Within DFT (PBE), the LiBe₂PbGe(100) surface [#129] (5.9 Å thick) is found to have a surface energy σ of 0.47 J/m². Within DFT (PBE), the CsCl-type CsI(110) surface [#221] (9.9 Å thick) is found to have a surface energy σ of 0.11 J/m². The (111) surface of Mo [Im-3m] (8.1 Å film) was studied in DFT (PBE) (remark: doubtful: it includes the strain energy of another functional's geometry), where its surface energy σ equals 3.09 J/m². Measurements on Mo (Im-3m) find a mean surface energy of 1.96 J/m² (at melting point). Within SevenNet-0 (machine-learned potential), the (100) surface of ZrGe [Pnma] (7.1 Å film) is found to have a surface energy σ of 1.82 J/m². Within DFT-LDA, the (001) surface of Fe [Fm-3m] (8.5 Å film) (remark: doubtful) is found to have a surface energy σ of 4.24 J/m². As measured, Fe (Im-3m) has a mean surface energy of 2 J/m². the Hg₂PBr(112̄0) surface [#160] (8.7 Å thick) was studied in PET-OMat-S (machine-learned potential), where its surface energy σ equals 0.02 J/m². Within MACE-MPA-0 (machine-learned potential), the W₂Ag(010) surface [#69] (8.9 Å thick) is found to have a surface energy σ of 1.79 J/m². Within PET-MAD-S 1.6 (machine-learned potential), the ZrTiSi₂(100) surface [#31] (7.5 Å thick) is found to have a surface energy σ of 1.98 J/m². Within vdW-DF-cx, the zinc blende GaBi(110) surface (4.5 Å thick) is found to have a surface energy σ of 0.42 J/m². Within PET-OMAD-S (machine-learned potential), the Be₃HgS₂Se₂(112̄0) surface [#160] (7.3 Å thick) is found to have a surface energy σ of 0.24 J/m². Within MACE-MPA-0 (machine-learned potential), the Ni(111) surface (12.2 Å thick) is found to have a surface energy σ of 2.61 J/m². When Ni (Fm-3m) is measured, the mean surface energy is 1.82 J/m². Within optB88-vdW, the (010) surface of NiAl2 [P21/m] (7.0 Å film) (remark: doubtful: it includes the strain energy of another functional's geometry) is found to have a surface energy σ of 1.20 J/m². Within DFT (PBEsol), the CsCl-type LiAg(110) surface (13.2 Å thick) is found to have a surface energy σ of 0.74 J/m². the TiAl3-type Pd₃In(100) surface (6.1 Å thick) was studied in DFT (PBEsol), where its surface energy σ equals 1.65 J/m². Within DFT-LDA, the (001) facet of bridgmanite (MgSiO₃) [#62] (7.1 Å thick) is found to have a surface energy σ of 1.76 J/m². the FeSi-type PtAl(001) surface (9.8 Å thick) was studied in DFT (PBEsol) (remark: doubtful: it includes the strain energy of another functional's geometry), where its surface energy σ equals 1.66 J/m². the FeB-type HfSi(010) surface (3.8 Å thick) was studied in DFT (PBEsol), where its surface energy σ equals 2.17 J/m². Within DFT (PBE), the (100) surface of Ni2GaAs [Pmn21] (6.9 Å film) (remark: doubtful: it includes the strain energy of another functional's geometry) is found to have a surface energy σ of 1.22 J/m². the GeSi₂N₄(010) surface [#11] (6.0 Å thick) was studied in PET-OMAD-S (machine-learned potential), where its surface energy σ equals 2.47 J/m². Within EAM (force field), the Pt₄Pd(100) surface [#12] (4.0 Å thick) is found to have a surface energy σ of 2.41 J/m². the In₂Al₃PAs₄(010) surface [#44] (4.1 Å thick) was studied in DFT (PBEsol), where its surface energy σ equals 0.60 J/m². Within DFT (PBEsol), the AlB2-type TiB₂(112̄0) surface (7.5 Å thick) is found to have a surface energy σ of 4.40 J/m². Within LAK, the t-HfO₂(100) surface (8.9 Å thick) (remark: doubtful: it includes the strain energy of another functional's geometry) is found to have a surface energy σ of 1.75 J/m². the TiMg(110) surface [#221] (9.4 Å thick) was studied in DFT (PBE) (remark: doubtful: it includes the strain energy of another functional's geometry), where its surface energy σ equals 1.11 J/m².